Computed values

Zr3IrCu2Al3 [P-62m] by r²SCAN => states at the Fermi level 0.73 per eV per atom
Mg(NH3)2I2 [C2/m] by r2SCAN+rVV10 => volume 15.1 Å³ per atom